DFT results

1. Ca2YHfBi4 [P2/m, No. 10]: r2SCAN+rVV10 calculated band gap 0.00 eV
2. Cm(BF4)3 [P6_3/m, No. 176]: r2SCAN shifted to the HSE06 gap refractive index at long wavelengths 1.39, electronic permittivity 1.92, refractive index at 589 nm 1.39, birefringence at long wavelengths 0.001, birefringence at 589 nm 0.002, Abbe number 130